First-principles data

DFT (r2SCAN) gives Mo6Mn6P7 (P-6) a volume of 13.7 Å^3/atom.
DFT (r2SCAN) predicts that NaO6OsU (No. 163) has a volume of 12.4 Å^3/atom.
DFT (r2SCAN) gives antiferroelectric CKN a volume of 22.6 Å^3/atom.
DFT (r2SCAN) predicts that AsCu2P3 (No. 2) has a volume of 16.8 Å^3/atom.